First-principles data

[HSE06 hybrid DFT] monoclinic (P21/c) ZrO2 with Y on 9.38% of the cation sites and V on 9.38% of the cation sites, stress-free, one quasi-random Zr26Y3V3O64 cell (remark: not checked against measurements): calculated band gap (counting any defect levels) = 3.7 eV
[DFT (PBEsol)] orthorhombic Pca2_1 ZrO2:Si with Si on 6.25% of cation sites and the dopants put into adjacent cation planes in turn, the planes normal to the polar phase's c axis, Zr30Si2O64 supercell, cell shape and volume relaxed to zero stress (remark: not checked against measurements): calculated band gap (counting any defect levels) = 3.6 eV
[r2SCAN+rVV10] Pca2₁ HfO2 with 6.25% Si on the cation sites, (001) layer biaxially strained by -3%, one Hf30Si2O64 quasirandom cell, no configurational averaging (remark: not checked against measurements): calculated band gap (counting any defect levels) = 4.7 eV
[rev-vdW-DF2 with spin-orbit coupling] 4L MoSe2 (AbA/BcB/CbC/AcA), bottom-up stacking notation, uppercase anions (remark: not checked against measurements): calculated band gap = 0.9 eV
[r2SCAN meta-GGA] Ca/Zr co-substituted GaN in the layered hexagonal phase, kept flat, with cation-site fractions of 12.5% and 12.5%, respectively, fully relaxed, single Ga36Ca6Zr6N48 SQS (remark: the same calculation in HSE06 missed its lab check): calculated band gap (counting any defect levels) = 1.5 eV
[DFT-LDA] polar orthorhombic (Pca21) HfO2 with Ce on 6.25% of the cation sites, (111) film at +2% biaxial strain, one quasi-random Hf30Ce2O64 cell (remark: not checked against measurements): calculated band gap (counting any defect levels) = 2.1 eV
[DFT (PBEsol)] non-polar orthorhombic HfO2 (space group Pbcn) co-doped with 12.5 cat.% Al and 12.5 cat.% Nb, fully relaxed, single Hf24Al4Nb4O64 SQS (remark: not checked against measurements): calculated band gap (counting any defect levels) = 3.3 eV
[HSE06 on r2SCAN+rVV10 geometries] Pca2₁ Hf0.25Zr0.75O2 with 6.25% Ce on the cation sites, fully relaxed, single Zr23Hf7Ce2O64 SQS (remark: not checked against measurements): calculated band gap (counting any defect levels) = 4.0 eV
[HSE06 on r2SCAN+rVV10 geometries] polar orthorhombic HfO2 (space group Pca2₁), coherent (nucleation-free) switching via the tetragonal phase, (111) film, -3% biaxial strain (remark: the tetragonal structure is distorted): calculated band gap (at the transition state) = 6.4 eV
[DFT-LDA] tetragonal polymorph of Hf0.5Zr0.5O2 (P42/nmc) with silicon replacing 6.25% of the host cations, Hf15Zr15Si2O64 SQS supercell, one configuration, matched to the polar phase's (111) plane at -1% biaxial strain, own lowest-energy orientation (remark: not checked against measurements; the tetragonal cell is distorted, and is tetragonal only on average): calculated band gap (counting any defect levels) = 4.2 eV
[DFT (PBEsol)] perovskite-phase NaTaO3, P21/m phase, (001) film, biaxial strain of +1% (remark: not checked against measurements): calculated band gap = 2.5 eV
[DFT (PBEsol)] Yb:ZrO2 in the antipolar Pbca phase, 12.5 cation% Yb, with compensating V_O on 3.12% of O sites, fully relaxed, single Zr28Yb4O62 SQS (remark: not checked against measurements; 4f levels left out): calculated band gap (counting any defect levels) = 3.7 eV